{"compound": "bixbyite indium(III) oxide", "space_group": "Ia3̄, #206", "system": "indium-site beryllium, C2 In site, q = +3, off-center Be after relaxation", "method": "r2SCAN meta-GGA", "distance from Be to O (the 4th nearest O among the neighbors of Be and of its starting site) [Å]": 1.82, "stretching force constant between Be and O (the 4th nearest O among the neighbors of Be and of its starting site) [eV/Å²]": 1.6, "distance from Be to O (the 5th nearest O among the neighbors of Be and of its starting site) [Å]": 2.69, "stretching force constant between Be and O (the 5th nearest O among the neighbors of Be and of its starting site) [eV/Å²]": 0.3, "distance from Be to O (the 6th nearest O among the neighbors of Be and of its starting site) [Å]": 2.72, "stretching force constant between Be and O (the 6th nearest O among the neighbors of Be and of its starting site) [eV/Å²]": 0.4}